Calculations on reacted NF3 (split into FNO (with O from the slab, with no bond to the surface) and 2 × F (on Si)) on amorphous SiO2 with 4.1 OH per nm² (coverage 0.69 per nm²) with r2SCAN on r2SCAN+rVV10 geometries (remark: one small patch, and a learned potential made the glass; the surface is metastable, as it has a lower form; other products may be lower) yield a shift of the vacuum level by the adsorbate (relative to the adsorbate-free surface) of -0.13 eV.

With r²SCAN, we obtain for the substitutional-interstitial Si-N pair (Si on the Cu site) in copper (Fm-3m, cubic) (periodic simulation cell of 108 sites) (remark: not checked against measurements; only an order of magnitude, with no vibrational entropy) a log10 of the equilibrium pairing constant (the pairs' concentration over the product of the lone atoms', all per host atom, in dilute solution at 100 °C) of 6.5 and a log10 of the equilibrium pairing constant (the pairs' concentration over the product of the lone atoms', all per host atom, in dilute solution at 400 °C) of 3.9.

Calculations on the reaction Zn* + 2 F* → Zn vacancy + ZnF2(g) at a top Zn atom (originally bonded to 4 F and 1 O) on fluorinated wurtzite ZnO(10-10), with 11.9 F per nm² (1.34 nm² cell) with RPBE//r2SCAN+rVV10 (remark: not checked against measurements; the surface is metastable, as it has a lower form) yield a desorption energy of the etch product of 1.41 eV.

With LAK on r2SCAN geometries, we obtain for a Zn atom (bonded to 5 O; to 4 O without the defect; 3.43 Å from the defect) at an O vacancy holding one H (charge -1; as H on metal; the missing O was bonded to 2 Ga and 2 Zn; nearest metals Ga at 1.3 Å, Zn at 1.8 Å, Zn at 2.0 Å, Zn at 3.1 Å and Ga at 3.6 Å) in a-In–Ga–Zn–O with cation ratio In:Ga:Zn = 1:3:6 (remark: such values missed their lab check; a learned potential made the glass; metals trap two of the electrons, and in HSE06 such forms are almost never as stable as charge +1; includes a lasting rearrangement of the glass) a quadrupole coupling C_Q of ⁶⁷Zn of 18.0 MHz.

Calculations on a free-standing 0.59 nm thick (101) film of MoSi2 (I4/mmm) (6 atomic layers, both faces Si-terminated and cut 0.99 Å above the next Mo layer, 300 K, current along [1-1-1]) with PBEsol on rescaled r2SCAN geometries (remark: not checked against measurements) yield a ballistic conductance per width of 4.53 G₀/nm, a ballistic conductance per cross-sectional area of 0.593 ×10¹⁵ S/m², a ratio to the bulk's ballistic conductance per area of 3.81 and a ratio to the bulk's conductivity (at the same constant relaxation time) of 2.30.

With r2SCAN + Boltzmann transport with electron-phonon scattering, we obtain for Ru3ScC (Pm-3m, cubic) (remark: this method missed its lab check) a phonon-limited resistivity at 295 K of 13.0 μΩ cm and an electron mean free path at 295 K, as ρλ over the phonon-limited resistivity of 10.1 nm.

Calculations on decohesion between adjacent (211) planes in iridium (Fm-3m, cubic) (fracture between adjacent planes of atoms initially 0.78 Å apart) with r²SCAN (remark: not checked against measurements) yield a relaxed work of separation (both faces together, in the 1×1 cell) of 6.00 J/m², a rigid work of separation (both faces together, unrelaxed) of 6.34 J/m², a peak traction (in rigid separation) of 41.2 GPa, an opening at the peak traction of 0.45 Å and a rigid work of separation per broken bond of 0.72 eV.

Calculations on t-ZrO2:Ba (P42/nmc) with 3.12% Ba on the cation sublattice and 1.56% charge-compensating V_O on the O sublattice (Zr31BaO63 SQS supercell, one configuration, matched to the polar phase's (111) plane at -1% biaxial strain, own lowest-energy orientation) with HSE06 on r2SCAN+rVV10 geometries (remark: not checked against measurements) yield a computed band gap (counting any defect levels) of 5.54 eV.

With transition-state theory on rev-vdW-DF2//r2SCAN+rVV10 (no better than guessing on published processes), we obtain for the initial uptake of bis(ethylcyclopentadienyl)ruthenium after the inhibitor chlorotrimethylsilane (100 Pa; a full layer wherever it stays) on bare TiN(100) versus amorphous Si3N4 with 4.3 NH2 and 4.3 NH per nm² (precursor at 10 Pa) (remark: this method missed its lab check on sticking probabilities; first steps on ideal surfaces, not a film's selectivity; one patch of a glass that a learned potential made; the limits are for a further step that takes 1 s or no time; the slab has a lower form; this approach missed its lab check on selectivity) a lower limit of log10 of the uptake rate on TiN(100) over that on Si3N4 (150 °C) of 14.8, a lower limit of log10 of the uptake rate on TiN(100) over that on Si3N4 (250 °C) of 12.1, a lower limit of log10 of the uptake rate on TiN(100) over that on Si3N4 (350 °C) of 10.2, a upper limit of log10 of the uptake rate on TiN(100) over that on Si3N4 (150 °C) of 18.7, a upper limit of log10 of the uptake rate on TiN(100) over that on Si3N4 (250 °C) of 15.2 and a upper limit of log10 of the uptake rate on TiN(100) over that on Si3N4 (350 °C) of 12.9.

Calculations on a free-standing wurtzite (P6_3mc) GaN(10-10) slab with 6 cation layers (cell: 2×1, cell area: 33 Å², HF uptake: 2 per face per cell) with r2SCAN+rVV10 (remark: not checked against measurements) yield a mean bond length in cation layer 1 (counted from the surface, mean of both faces) of 1.918 Å, a mean bond length in cation layer 2 (counted from the surface, mean of both faces) of 1.948 Å and a mean bond length in cation layer 3 (counted from the surface, mean of both faces) of 1.948 Å.

Calculations on a single gas-phase pair of neutral Fe and Mo atoms (lowest state found, referenced to the free atoms) with scalar-relativistic CCSD(T) (remark: not checked against measurements) yield an interaction energy (0.7 Å apart) of 529.0 eV, an interaction energy (0.8 Å apart) of 291.6 eV, an interaction energy (0.9 Å apart) of 166.6 eV, an interaction energy (1.2 Å apart) of 32.42 eV, an interaction energy (1.8 Å apart) of 0.276 eV and an interaction energy (2 Å apart) of -0.236 eV.

Calculations on Hf0.5Zr0.5O2 in the polar orthorhombic Pca2_1 structure doped with Si at 3.12% of cation sites and containing uncompensated O vacancies at 3.12% of O sites (stress-free, Zr16Hf15SiO62 SQS supercell, one configuration) with r²SCAN (remark: not checked against measurements) yield a mean static permittivity (at fixed strain) of 24.2, a mean optical permittivity of 5.24, a static permittivity along the long axis a (at fixed strain) of 21.1, a static permittivity along b (at fixed strain) of 25.2 and a static permittivity along the polar axis c (at fixed strain) of 26.4.

With rev-vdW-DF2 with HSE06 band edges, we obtain for Si substituting for Te in 2H-molybdenum ditelluride (P63/mmc, hexagonal) (chemical potentials referenced to the elemental phases) (remark: not checked against measurements) a formation energy with Fermi level in mid gap of 1.52 eV and a most stable charge with Fermi level in mid gap of 0.00 e.

Calculations on t-HfO2:Dy (P42/nmc) with 18.8% Dy on the cation sublattice and 4.69% charge-compensating V_O on the O sublattice (stress-free, Hf26Dy6O61 SQS supercell, one configuration) with r²SCAN (remark: not checked against measurements; the tetragonal cell is distorted, and is tetragonal only on average; nearer to cubic than to tetragonal) yield a mean optical permittivity of 4.59.

With r2SCAN+rVV10, we obtain for wurtzite Al0.67Sc0.33N containing 8.33 at.% boron relative to total cations ((0001) film, εxx = εyy = -2%, single SQS cell (Al28Sc16B4N48)) (remark: this method missed its lab check) an optical permittivity perpendicular to c of 5.10 and an optical permittivity along c of 5.30.

With HSE, we obtain for a V_O in a TaN(001)-electrode stack of amorphous HfO2 (interface 1, a-HfO2 side, 7.7 Å from the electrode's surface plane, site bonded to 4 Hf, 8.0×10¹³ /cm²) (remark: one site in one model; only metastable here; another charge is nearly as low) a charge state at the electrode's Fermi level of 0.00 e, a number of Bader electrons that the electrode gains from the defect of 0.00 and a shortest distance across the vacancy, Hf-Hf of 3.01 Å.

Calculations on a single gas-phase pair of neutral Ar and W atoms (lowest electronic state found, positive when W carries the partial positive charge) with scalar-relativistic r2SCAN yield a dipole moment (1.3 Å apart) of 0.27 D, a dipole moment (1.4 Å apart) of 0.01 D, a dipole moment (1.5 Å apart) of -0.32 D, a dipole moment (1.6 Å apart) of -0.69 D, a dipole moment (1.8 Å apart) of -1.41 D and a dipole moment (2 Å apart) of -2.14 D.

Calculations on Rh on Al's site in α-Al2O3 (R-3c) (net spin 1 μB at charge +1 and 0 μB at charge 0) with r²SCAN (remark: this method missed its lab check) yield a transition level above valence band (+1/0) of 1.10 eV and a transition level below conduction band (+1/0) of 6.05 eV.

Calculations on the elementary step CCHO* + * → CCO* + H* on Mo(111) with r2SCAN+rVV10//rev-vdW-DF2 (remark: not checked against measurements) yield a reaction energy (each species adsorbed separately) of -0.35 eV.

With ωB97X-D3(BJ), we obtain for gaseous InH2(NMe3)⁺ (singlet, cation of: dihydrido(trimethylamine)indium) a zero-point energy of 3.713 eV.

Calculations on the elementary step AlH3F* + * → AlH2F* + H* on W(110) with RPBE//rev-vdW-DF2 yield an activation barrier from the adsorbed reactant of 0.05 eV.

With ωB97M-V/SMD//B3LYP-D4, we obtain for the second transition state in the aqueous cleavage of the Si-O bond of SiF3-OSi(NH2)3 (a cluster model of silicon oxynitride) by HF (3 further explicit waters, etchant at 1 mol/L, associative path; at this point: 2 H transfers) a Si-O Wiberg bond order (bond to the leaving group) of 0.67, an intrinsic atomic orbital charge on the central Si of 2.03 e and an intrinsic atomic orbital charge on the leaving O of -1.02 e.

Calculations on a Si atom (bonded to 4 N at 1.71 to 1.78 Å; 5.9 Å from the defect's centre; 5.0 Å into the amorphous Si3N4 from the interface at the N face (000-1) of Al0.25Ga0.75N) at interstitial H (charge +1; 1.5 Å into the amorphous Si3N4 from the interface at the metal face (0001) of Al0.25Ga0.75N) in a stack of Si3N4 on polar-face Al0.25Ga0.75N with HSE (remark: one small model of the interface) yield an intrinsic-atomic-orbital (IAO) charge of Si (ground state) of 1.49 e.

With ωB97X-D3(BJ), we obtain for gaseous CF3Cl (name: chlorotrifluoromethane) a C-F distance (center to ligand) of 1.329 Å, a C-Cl distance of 1.753 Å, a Cl-C-F angle of 110 degrees and a F-C-F angle of 109 degrees.

Calculations on the gas-phase reaction TaBr4 → TaBr3 + Br with r2SCAN-D4//PBE0-D3(BJ) (remark: a ground state's spin is unsure) yield a bond dissociation enthalpy at 298 K of 376.5 kJ/mol.

Calculations on the reaction [C5H7O2]* + HfCp(NMe2)3 → NMe2* + [C5H7O2]Hf(C5H5)(NMe2)2* (HfCp(NMe2)3 = (cyclopentadienyl)tris(dimethylamido)hafnium) at a full inhibitor layer of acetylacetone (enol) (bound by Hacac + OH* → C5H7O2* + H2O; 3.3 per nm²) on amorphous HfO2 film surface with an areal OH density of 6.7/nm² (10 Pa gas pressure, 1.19 nm² cell) with transition-state theory on r2SCAN+rVV10 (remark: not checked against measurements; a higher saddle may lie on the way; from a constrained structure, not a true saddle; one patch of a glass that a learned potential made; the product can fall back, so it assumes a further step that takes 1 s; with estimated vibrations) yield a log10 of the net rate per site in s⁻¹, ignoring competing reactions (150 °C) of -26.1, a log10 of the net rate per site in s⁻¹, ignoring competing reactions (250 °C) of -24.9 and a log10 of the net rate per site in s⁻¹, ignoring competing reactions (350 °C) of -24.1.

Calculations on Cu2MgLa (P63/mmc, hexagonal) (relaxed using the r2SCAN functional) with HSE yield a mean Fermi velocity of 5.66 ×10⁵ m/s.

Calculations on AlMe3 adsorbed on AlN(0001), with OH on three in four of the top Al atoms and H2O on the rest (adsorbed as the whole molecule, 1.00 per square nanometre) with rev-vdW-DF2//r2SCAN+rVV10 (remark: not checked against measurements; the slab has an unscreened polarization field; the surface is metastable, as it has a lower form) yield an adsorption energy (against half a free Al2Me6 molecule) of -0.71 eV.

With r2SCAN-D4/SMD//B3LYP-D4, we obtain for the oxidation of the Ge-Ge bond in the SiGe cluster model Ge(GeH3)(SiH3)(OH)-GeH3 by aqueous H2O2 (stepwise oxidative pathway, 1 M etchant, 3 added explicit waters) (remark: this method missed its lab check; the change with temperature is unreliable; ωB97M-V's barriers for Ge and SiGe are far above those from measured etch rates) a log10 of the Eyring rate per bond in s⁻¹ (80 °C, 1 mol/L of etchant) of -4.2.

With r2SCAN-D4//ωB97X-D3(BJ), we obtain for gaseous W(OH)3 (name: trihydroxotungsten) (remark: not checked against measurements; a ground state's spin is unsure) a vertical ionization energy of 7.55 eV, an adiabatic ionization energy of 6.38 eV, a vertical electron affinity of 0.61 eV and an adiabatic electron affinity of 0.79 eV.

With r²SCAN, we obtain for Pca2_1 Hf0.5Zr0.5O2:(Gd,Sc) with 6.25% Gd and 6.25% Sc on the cation sublattice and 3.12% charge-compensating V_O on the O sublattice (fully relaxed, one Hf14Zr14Gd2Sc2O62 special quasirandom structure (SQS), single-domain, x_1 along the long axis and x_3 along P, with P referenced to fluorite) (remark: not checked against measurements; the polar phase is strongly distorted) an elastic constant C11 of 309 GPa, an elastic constant C22 of 406 GPa, an elastic constant C33 of 401 GPa, an elastic constant C23 of 132 GPa, an elastic constant C13 of 98 GPa and an elastic constant C12 of 121 GPa.

With GGA-PBEsol, we obtain for GaN, layered hexagonal, buckling suppressed by constraint, cation-site dopants Mg (25%) and Si (25%) (stress-free, Ga24Mg12Si12N48 SQS supercell, one configuration) (remark: not checked against measurements) a lattice constant a of 3.327 Å and a lattice constant c of 4.434 Å.